DFT results

[RPBE//rev-vdW-DF2] elementary step CH2CHCCH* + O* → CHCHCCH* + OH* on Mo(110) (remark: not checked against measurements): ΔE_r (each adsorbed species calculated separately) = 0.82 eV
[HSE06 on r2SCAN+rVV10 geometries] (010) 180° domain wall in orthorhombic Pca21 HfO2, same tetragonal pattern in both domains, no polar-layer offset, 0% strain along a and -3% along b, both perpendicular to the polarization (remark: not checked against measurements): wall energy = 447.6 mJ/m², barrier to translate the whole wall by one step with each O remaining in its original cation tetrahedron = 87.9 mJ/m²
[rev-vdW-DF2] CHCCHO adsorbed on Cu(111): ΔZPVE on adsorption = 0.04 eV, q_ads (Bader) = -0.81 e, adsorption-induced work function change at a coverage of one adsorbate per 0.9 nm² = -0.50 eV, top harmonic vibrational frequency of the adsorbed species = 2976 cm⁻¹
[PBEsol] layered hexagonal (held flat) AlN with Zn on 4.17% of the cation sites and Zr on 4.17% of the cation sites, stress-free, one quasi-random Al44Zn2Zr2N48 cell (remark: not checked against measurements): energy referenced to the wurtzite polymorph = 170.5 meV per formula unit
[LAK with a full core hole on r2SCAN geometries] amorphous indium zinc oxide with an atomic In:Zn ratio of 1:1, O atom (neighbours In at 2.01 Å (which has 5 O), Zn at 2.08 Å (4 O), In at 2.12 Å (6 O), In at 2.38 Å (6 O)), quenched sample no. 2, free of defects, convolved with a 1 eV broadening function, energies calibrated on the observed peak of ZnO (remark: such values missed their lab check; a learned potential made the glass): O K-edge absorption onset at a cross section of 0.25 Mb = 531.02 eV, normalized first moment of the O K-edge XAS spectrum over 528–548 eV = 538.41 eV, oxygen K-edge absorption peak energy (1st of 3 peaks) = 533.2 eV, E_peak (O K-edge XAS, 2nd of 3 peaks) = 538.3 eV, energy position of peak 3 of 3 in the O K-edge absorption spectrum = 544.2 eV
[LAK on r2SCAN geometries] amorphous indium zinc oxide with an atomic In:Zn ratio of 1:3, Zn atom (bonded to 4 O; 2.72 Å from the defect) at an O vacancy (charge 0; the missing O was bonded to 2 In and 2 Zn; nearest metals Zn at 1.6 Å, In at 2.0 Å, Zn at 2.2 Å, In at 2.6 Å and Zn at 2.7 Å) (remark: such values missed their lab check; a learned potential made the glass; it may ionize in a larger cell): ⁶⁷Zn NQCC (C_Q) = -22.6 MHz
[binary-encounter-Bethe (BEB) theory on Hartree-Fock orbitals with an ωB97M-V threshold] gaseous GeMe(NH2)3, name: triamino(methyl)germane (remark: not checked against measurements): maximum of the total ionization cross section σ_ion(E) for electron collisions = 13.7 Å², incident electron energy at maximum ionization cross section = 76 eV
[ωB97M-V//ωB97X-D3(BJ)] gas-phase dissociation AlMe2(OtBu)⁻ → AlMe2⁻ + OtBu (remark: not checked against measurements; the ion is at best metastable): D(0 K) = 4.00 eV